Computed values

Compound	Case	Theory	Remark	Result
amorphous In-Zn-O with In:Zn = 1:1	Zn atom (neighbours O at 1.93, 1.97 and 2.20 Å; H at 1.59 Å; nearest metal Zn at 2.78 Å; 1.59 Å from the defect) at an O vacancy holding one H (charge -1; as H on metal; the missing O was bonded to 2 In and 1 Zn; nearest metals In at 1.6 Å, In at 1.8 Å, Zn at 2.3 Å, In at 3.2 Å and In at 3.3 Å)	r2SCAN	such values missed their lab check; a learned potential made the glass; the structure isn't a minimum in HSE06; it may ionize in a larger cell; metals trap two of the electrons, and in HSE06 such forms are almost never as stable as charge +1	⁶⁷Zn quadrupole coupling constant (C_Q) 33.4 MHz; asymmetry η_Q of the quadrupole coupling tensor 0.48
amorphous In-Zn oxide (In:Zn = 1:3)	Zn atom (bonded to 3 O and 1 H; to 4 O without the defect; 1.75 Å from the defect) at an O vacancy holding one H (charge +1; as H on metal; the missing O was bonded to 4 Zn; nearest metals Zn at 1.7 Å, Zn at 2.0 Å, Zn at 2.4 Å, Zn at 2.6 Å and Zn at 3.4 Å)	r2SCAN	such values missed their lab check; a learned potential made the glass; includes a lasting rearrangement of the glass; the sign means little, as η is near 1	⁶⁷Zn quadrupole coupling constant (C_Q) 13.3 MHz; asymmetry η_Q of the quadrupole coupling tensor 0.99
amorphous In-Ga-Zn oxide (In:Ga:Zn = 1:3:2)	Zn atom (neighbours O at 1.98, 1.99 and 2.13 Å; H at 1.63 Å; nearest metal Ga at 2.97 Å; 1.63 Å from the defect) at interstitial H (charge -1; as H on metal; nearest metals Zn at 1.6 Å, Ga at 1.8 Å, Zn at 2.8 Å, Zn at 2.9 Å and Ga at 2.9 Å)	LAK on r2SCAN geometries	such values missed their lab check; a learned potential made the glass; usually not the lowest form at this charge	⁶⁷Zn quadrupole coupling constant (C_Q) 22.5 MHz; asymmetry η_Q of the quadrupole coupling tensor 0.27
low-density amorphous structure of InGaZnO₄ at 4.75 grams per cubic centimetre	Zn atom (bonded to 3 O; to 4 O without the defect; 2.31 Å from the defect) at an O vacancy holding one H (charge -1; as H on metal; the missing O was bonded to 1 In and 3 Zn; nearest metals Zn at 1.7 Å, In at 2.0 Å, Zn at 2.3 Å, Zn at 3.1 Å and Zn at 3.2 Å)	r2SCAN	such values missed their lab check; a learned potential made the glass; it may ionize in a larger cell; metals trap two of the electrons, and in HSE06 such forms are almost never as stable as charge +1; the sign means little, as η is near 1	⁶⁷Zn quadrupole coupling constant (C_Q) -41.3 MHz; asymmetry η_Q of the quadrupole coupling tensor 0.97
amorphous Ga-Zn-O with Ga:Zn = 1:2	Zn atom (bonded to 4 O; 3.95 Å from the defect) at an O vacancy holding two H (charge 0; as two H on metals; the missing O was bonded to 1 Ga and 3 Zn; nearest metals Zn at 1.6 Å, Ga at 1.9 Å, Zn at 1.9 Å, Zn at 3.0 Å and Zn at 3.2 Å)	HSE06 on r2SCAN geometries	such values missed their lab check; a learned potential made the glass	⁶⁷Zn quadrupole coupling constant (C_Q) 24.2 MHz
amorphous Ga-Zn-O with Ga:Zn = 1:5	Zn atom (bonded to 4 O at 1.90 to 2.30 Å), defect-free, melt-quenched sample 1	r2SCAN	such values missed their lab check; a learned potential made the glass	⁶⁷Zn quadrupole coupling constant (C_Q) 32.7 MHz; asymmetry η_Q of the quadrupole coupling tensor 0.59
amorphous InGaZnO_x (In/Ga/Zn molar ratio 3/1/2)	Zn atom (bonded to 4 O at 1.97 to 2.06 Å), defect-free, melt-quenched sample 5	r2SCAN with semicore states	such values missed their lab check; a learned potential made the glass; the sign means little, as η is near 1	⁶⁷Zn quadrupole coupling constant (C_Q) 15.7 MHz
amorphous In-Zn-O with In:Zn = 1:2	Zn atom (bonded to 5 O at 2.01 to 2.33 Å), defect-free, melt-quenched sample 1	r2SCAN with semicore states	such values missed their lab check; a learned potential made the glass	⁶⁷Zn quadrupole coupling constant (C_Q) -16.5 MHz
amorphous InGaZnO_x (In/Ga/Zn molar ratio 1/1/2)	Zn atom (bonded to 4 O; 3.18 Å from the defect) at interstitial H (charge -1; as a hydroxyl; nearest metals Zn at 2.5 Å, In at 2.6 Å, Zn at 2.6 Å, Zn at 2.9 Å and Zn at 3.0 Å)	HSE06 on r2SCAN geometries	such values missed their lab check; a learned potential made the glass; it may ionize in a larger cell; metals trap two of the electrons, and in HSE06 such forms are almost never as stable as charge +1; includes a lasting rearrangement of the glass; the sign means little, as η is near 1	⁶⁷Zn quadrupole coupling constant (C_Q) -16.4 MHz
amorphous In-Zn-O with In:Zn = 1:5	Zn atom (bonded to 4 O; to 5 O without the defect; 3.64 Å from the defect) at an O vacancy (charge 0; the missing O was bonded to 3 In and 2 Zn; nearest metals In at 1.5 Å, Zn at 2.2 Å, Zn at 2.3 Å, In at 2.6 Å and In at 2.6 Å)	r2SCAN	such values missed their lab check; a learned potential made the glass	⁶⁷Zn quadrupole coupling constant (C_Q) 26.7 MHz; asymmetry η_Q of the quadrupole coupling tensor 0.67
amorphous In-Ga-Zn oxide (In:Ga:Zn = 2:2:1)	Zn atom (bonded to 5 O at 1.97 to 2.34 Å), defect-free, quenched sample 1	HSE06 on r2SCAN geometries	such values missed their lab check; a learned potential made the glass; the sign means little, as η is near 1	⁶⁷Zn quadrupole coupling constant (C_Q) -18.6 MHz
amorphous In-Ga-Zn oxide (In:Ga:Zn = 5:1:3)	Zn atom (bonded to 4 O at 1.94 to 2.11 Å), defect-free, quenched sample 3	r2SCAN with semicore states	such values missed their lab check; a learned potential made the glass	⁶⁷Zn quadrupole coupling constant (C_Q) 14.5 MHz
amorphous InGaZnO_x (In/Ga/Zn molar ratio 1/2/1)	Zn atom (bonded to 4 O at 1.92 to 2.17 Å), defect-free, melt-quenched sample 3	r2SCAN	such values missed their lab check; a learned potential made the glass	⁶⁷Zn quadrupole coupling constant (C_Q) 27.9 MHz; asymmetry η_Q of the quadrupole coupling tensor 0.15
amorphous In-Ga-Zn oxide (In:Ga:Zn = 1:3:6)	Zn atom (bonded to 4 O at 1.93 to 2.04 Å), defect-free, quenched sample 1	LAK on r2SCAN geometries	such values missed their lab check; a learned potential made the glass	⁶⁷Zn quadrupole coupling constant (C_Q) -15.2 MHz